{"compound": "trigonal MgScCu2Ga2", "space_group": "P-3m1", "system": "neutral gallium antisite on the scandium site, 36 atoms per supercell, pure elements as reference", "method": "r2SCAN", "formation enthalpy [eV]": 2.33}
{"compound": "Ta4WC2N3", "space_group": "Cm", "system": "neutral Ta vacancy (next to 4 C and 2 N), 30-atom cell, from the pure elements", "method": "mBEEF", "remark": "doubtful: it includes the strain energy of another functional's geometry", "formation enthalpy [eV]": 5.16}
{"compound": "tetragonal TiAl2", "space_group": "I4/mmm", "system": "neutral vacancy on the titanium sublattice, 27-atom supercell, Ti-rich conditions", "method": "MACE-MPA-0 (machine-learned potential)", "remark": "doubtful: it relaxed to a cell whose proportions differ from the given one's by over 8%", "formation enthalpy [eV]": 1.59}
{"compound": "rhombohedral TiTa3O6", "space_group": "R-3", "system": "neutral native tantalum interstitial, 40 atoms per supercell, pure elements as reference", "method": "PBEsol", "formation enthalpy [eV]": 3.16}